## PdSeS [P2$_1$/c]
PET-MAD-S 1.6 (machine-learned potential) results
remark: doubtful: it relaxed to a cell whose proportions differ from the given one's by over 8%
lowest optical phonon at the zone centre (negative if imaginary): 19.63 cm⁻¹

## Cd$_2$ZnS$_2$Se [I$\bar{4}$m2], (100) slab, 6.1 Å thick film
MACE-MPA-0 (machine-learned potential) results
surface energy: 0.3 J/m²

## NiPSe$_3$ (nickel phosphorus triselenide), atomically thin sheet
optB86b-vdW results
remark: not the ground state
work function: 5.1 eV

## CaMg$_4$Y [F$\bar{4}$3m]
r²SCAN results
density of states within about 0.4 eV of the Fermi level: 0.710 states/eV per atom

## β-YPS [C2/m], (110) slab, 16.1 Å thick film
HSE06@PBE results
calculated band gap: 6.0 eV

## LaAu [Cmcm], (010) surface, 22.7 Å film
r²SCAN results
density of states within about 0.2 eV of the Fermi level: 0.805 states/eV per atom

## Mo$_2$CoS$_4$ [C2/m], (001) slab, 5.4 Å thick film
GGA-PBE results
density of states within about 0.2 eV of the Fermi level: 0.951 states/eV per atom

## WO$_3$ (tungstia) [Im$\bar{3}$]
GGA-PBEsol results
calculated widest gap near the Fermi level: 0.560 eV
calculated gap between filled and empty levels: 0.560 eV
experiment: WO3 (P21/c): band gap 2.7 eV (indirect)

## SiC3 [Cc]
GGA-PBEsol results
remark: doubtful: it includes the strain energy of another functional's geometry
formation energy: 0.6 eV per atom

## TiGe$_2$SiO$_8$ [Pmmn]
LDA results
calculated band gap: 1.5 eV

## TiTaRu$_2$ [P4/mmm], (110) slab, 4.3 Å thick film
AM05 results
remark: doubtful: it includes the strain energy of another functional's geometry
surface energy: 2.6 J/m²

## ThPd$_2$Si$_2$ [I4/mmm], substitutional Pt on the Pd site (PtPd), 1 out of 10
GGA-PBEsol results
density of states within about 0.4 eV of the Fermi level: 0.489 states/eV per atom

## Si$_2$GeSn [P3m1], neutral Si-on-Sn antisite (SiSn), 36-atom supercell, referenced to the pure elements
RPBE results
formation energy: -0.3 eV

## TaN [P-3m1], neutral O interstitial, 36-atom cell, N-rich
SevenNet-0 (machine-learned potential) results
formation energy: 0.4 eV

## WP2 [C2/m]
GGA-PBE results
remark: doubtful: it includes the strain energy of another functional's geometry
formation energy: -0.4 eV per atom

## W$_2$MoS$_4$Se$_2$ [Cm]
LDA results
calculated band gap: 0.7 eV